{"formula": "RbKLiAs", "sg": "P2₁/m, No. 11", "xc": "HLE16", "me* [m0]": 0.29}
{"formula": "AlSiTe", "sg": "R-3m, No. 166", "case": "two-dimensional crystal, thickness of 2 layers", "xc": "r2SCAN+rVV10", "me* [m0]": 0.73}
{"formula": "ordered Mg₀.₈Cd₀.₂Te", "sg": "R3m, No. 160", "xc": "PBEsol", "me* [m0]": 0.14}
{"formula": "Mg2ZrTiO6", "sg": "R3", "xc": "PBEsol", "remark": "doubtful", "me* [m0]": 2.28}
{"formula": "Ca₄GeTe₄S", "sg": "I4, No. 79", "xc": "r²SCAN", "me* [m0]": 0.46}
{"formula": "ordered In₀.₂₅Ga₀.₇₅Se", "sg": "Cm, No. 8", "case": "two-dimensional crystal, thickness of 2 layers", "xc": "r2SCAN+D3(BJ)", "me* [m0]": 0.16}
{"formula": "KNaCa₂Br₆", "sg": "R3, No. 146", "xc": "PBEsol", "me* [m0]": 0.34}
{"formula": "Cd₂HgZn₂S₅", "sg": "Cm, No. 8", "xc": "r2SCAN+D3(BJ)-ATM", "me* [m0]": 0.15}
{"formula": "B₈As₃P₅", "sg": "Cm, No. 8", "xc": "r2SCAN+D4", "me* [m0]": 0.30}
{"formula": "MgZnCdHgTe₄", "sg": "I-4, No. 82", "xc": "SCAN+rVV10", "me* [m0]": 0.09}
{"formula": "Sb₄SSeTe₄", "sg": "Cm, No. 8", "xc": "r2SCAN+D3(BJ)", "me* [m0]": 0.14}
{"formula": "ScAsS₄", "sg": "I-4, No. 82", "xc": "r²SCAN", "me* [m0]": 1.00}
{"formula": "MgCd₂ZnTe₄", "sg": "Cm, No. 8", "xc": "HSEsol", "me* [m0]": 0.12}
{"formula": "Ca2ScIn3O8", "sg": "Cm", "xc": "PBEsol", "me* [m0]": 0.34}
{"formula": "Sc₂VAsO₈", "sg": "I-4m2, No. 119", "xc": "TASK", "me* [m0]": 1.85}
{"formula": "WSeO₆", "sg": "R-3, No. 148", "xc": "PBEsol", "me* [m0]": 1.00}
{"formula": "Y₂CI₂", "sg": "P-3m1, No. 164", "case": "two-dimensional crystal, 1 ML", "xc": "rVV10", "me* [m0]": 0.33}
{"formula": "As4TeS5", "sg": "Cm", "xc": "MGGAC", "remark": "doubtful", "me* [m0]": 0.51}
{"formula": "CsKLiAlH6", "sg": "F-43m", "xc": "MGGAC", "me* [m0]": 0.48}
{"formula": "CaAl₂Te₄", "sg": "I422, No. 97", "xc": "PBEsol", "me* [m0]": 0.26}
{"formula": "AgBiF₄", "sg": "P4/mmm, No. 123", "xc": "PBEsol", "me* [m0]": 0.48}
{"formula": "Sc4Se3S3", "sg": "C2/m", "xc": "r2SCAN+D3(BJ)", "remark": "doubtful", "me* [m0]": 0.77}
{"formula": "Pb₂ClF₅", "sg": "I4mm, No. 107", "xc": "r²SCAN", "me* [m0]": 0.54}
{"formula": "HfSHBr", "sg": "R3m, No. 160", "case": "two-dimensional crystal, 1 ML", "xc": "MS1", "me* [m0]": 2.05}